Simulation summary

compound & space group & functional & remark & E_form [eV per atom] \\
\hline
Ba2SrIn & P4mm & PET-OMAD-S (machine-learned potential) & - & -0.22 \\
TaMo3Au2 & Amm2 & vdW-DF-cx & - & 0.08 \\
lithium hexafluorotitanate (Li2TiF6) & P-31m & GGA-PBEsol & - & -3.26 \\
Sr2BiTaO6 & C2/m & r²SCAN & - & -2.76 \\
BaAg2GaS4 & I-42m & HSE06 & doubtful: it includes the strain energy of another functional's geometry & -0.90 \\
MgScMoO4 & Imma & r²SCAN & - & -2.74 \\
Rb2AuF & R-3m & HSE06 & - & -1.41 \\
BeZn4Se5 & I-4 & MACE-MPA-0 (machine-learned potential) & - & -0.73 \\